Compound & Symmetry & Case & Theory & Remark & Result & measured \\
\hline
GaAlSb2 & P3m1 & - & GW (G0W0@PBE) & - & calculated bandgap energy 0.93 eV & - \\
ZrMoSe2Te2 & P3m1 & - & PBE+D3(BJ) & - & formation enthalpy -0.67 eV per atom & - \\
O$_3$TiV & R$\bar{3}$, no. 148 & - & PBE & not the ground state & average volume per atom 10.3 A^3/atom & - \\
Pd2NiB3 & Cmcm & +2% uniaxial strain along [010] & r2SCAN & - & electronic density of states near the Fermi level (within about 0.4 eV) 0.287 states/eV per atom & - \\
GeSi$_2$Sn & Pmma, no. 51 & ε_[100] = -0.8%, uniaxial & LDA & - & electronic density of states near the Fermi level (within about 0.2 eV) 0.135 states/eV per atom; strain energy per atom 0.570 meV/atom; applied uniaxial stress (σ > 0 for tension) -0.721 GPa & - \\
MoO$_6$W & - & 2D sheet, ε$_{xx}$ = +1.5%, other strain components zero, x ∥ shortest lattice vector & PBE & - & electron effective mass 0.54 m₀ & - \\
HfPb$_2$S$_6$Ti & Pmm2, no. 25 & at p = 6 GPa & PBE & - & calculated bandgap energy 0.43 eV & - \\
HfPbSe2Te2 & - & sheet, on the lattice of HfSnSe2Te2 & HSEsol & doubtful: this k-mesh is coarse for a metal & work function φ 5.38 eV & - \\
NbO$_8$TaY$_2$ & P2, no. 3 & - & PBEsol & - & directional harmonic mean hole mass ⟨1/m$_h$*⟩⁻¹ 1.772 m₀ & - \\
Ag$_4$CCd$_2$S$_2$ & P4/mmm, no. 123 & at p = 1.5 GPa & PBEsol & - & calculated bandgap energy 0.00 eV & - \\
NbV3O8 & Pmmm & +4.5% shear strain between [100] and [010] & PBEsol & - & total magnetic moment per atom 0.31 Bohr magnetons per atom & - \\
ScVSe2Te2 & P-6m2 & - & PBE+D3(BJ) & - & electronic density of states near the Fermi level (within about 0.2 eV) 0.529 states/eV per atom; spin polarization near the Fermi level -30.93 %; max. atomic spin moment m$_s$ 0.844 μ_B & - \\
N$_6$RuSc$_5$ & P$\bar{3}$m1, no. 164 & - & PET-OMat-S (machine-learned potential) & - & formation enthalpy -1.57 eV per atom & - \\
Ag$_2$S & Pn$\bar{3}$m, no. 224 & - & PBE+D3 & - & Voigt-Reuss-Hill Poisson ratio ν$_{VRH}$ 0.492; speed of sound (longitudinal, polycrystalline) 3.195 km/s; transverse acoustic velocity v$_T$ in polycrystalline form 0.389 km/s; Debye characteristic temperature from elastic data 44.53 K & Ag2S (α, monoclinic, P21/c): Debye temperature 70 K \\
AlB2-type B$_2$Ti & - & - & PBE & - & compression modulus 253 GPa & bulk modulus 251 GPa (298 K, adiabatic) \\
hcp Rb & P6$_3$/mmc, no. 194 & - & WC & - & calculated bandgap energy 0.00 eV & Rb (Im-3m): band gap 0 eV (a metal, no gap) \\